Calculated properties

Calculations on a (110)-oriented surface of Mn (No. 225) (5.0 Å film) with GGA-PBEsol (remark: doubtful) yield an electronic density of states near the Fermi level (within about 0.2 eV) of 2.078 states/eV per atom.
With r²SCAN, we obtain for In3AsSb2 (No. 164) an electronic density of states near the Fermi level (within about 0.2 eV) of 0.516 states/eV per atom.
With GGA-PBE, we obtain for AlCo (No. 166) an electronic density of states near the Fermi level (within about 0.2 eV) of 0.888 states/eV per atom, an average electron speed at the Fermi level of 3.336 10⁵ m/s and a spin polarization P close to the Fermi level of -45.75 %.
Calculations on SrCu2O3 (Cmmm) with DFT-LDA yield an electronic density of states near the Fermi level (within about 0.2 eV) of 0.297 states/eV per atom.
Calculations on VWSi4 (Cmmm) with GGA-PBE yield an electronic density of states near the Fermi level (within about 0.2 eV) of 0.322 states/eV per atom.
Calculations on the (110) surface of AuIn (P4/mmm) (8.0 Å film) with GGA-PBE yield an electronic density of states near the Fermi level (within about 0.2 eV) of 0.321 states/eV per atom.
Calculations on a (110)-oriented surface of Ru2NbTi (No. 123) (8.6 Å film) with GGA-PBE (remark: doubtful) yield an electronic density of states near the Fermi level (within about 0.2 eV) of 0.763 states/eV per atom.
Calculations on zinc-blende BiGa with vdW-DF-cx yield an electronic density of states near the Fermi level (within about 0.2 eV) of 0.103 states/eV per atom.
With GGA-PBE, we obtain for a (010)-oriented surface of Al5Cu2 (No. 2) (5.7 Å film) an electronic density of states near the Fermi level (within about 0.2 eV) of 0.416 states/eV per atom.
Calculations on the (110) surface of Mg2AgZn (Fm-3m) (11.7 Å film) with r²SCAN (remark: doubtful) yield an electronic density of states near the Fermi level (within about 0.2 eV) of 0.301 states/eV per atom.
With GGA-PBEsol, we obtain for the (010) surface of PtNiSi2 (Pmc21) (11.7 Å film) an electronic density of states near the Fermi level (within about 0.2 eV) of 0.499 states/eV per atom.
Calculations on the (110) surface of HfZrN2 (P4/mmm) (4.5 Å film) with PW91 yield an electronic density of states near the Fermi level (within about 0.2 eV) of 0.496 states/eV per atom.
With optB88-vdW, we obtain for a (001)-oriented surface of GaAu (No. 62) (16.1 Å film) (remark: doubtful) an electronic density of states near the Fermi level (within about 0.2 eV) of 0.354 states/eV per atom.
With GGA-PBE, we obtain for the (10-10) surface of HfN (P63/mmc) (8.2 Å film) an electronic density of states near the Fermi level (within about 0.2 eV) of 0.348 states/eV per atom.
Calculations on a (001)-oriented surface of In (No. 139) (20.2 Å film) with GGA-PBEsol (remark: doubtful) yield an electronic density of states near the Fermi level (within about 0.2 eV) of 0.411 states/eV per atom.
With optB88-vdW, we obtain for a (010)-oriented surface of NiPdGe2 (No. 26) (6.0 Å film) an electronic density of states near the Fermi level (within about 0.2 eV) of 0.574 states/eV per atom.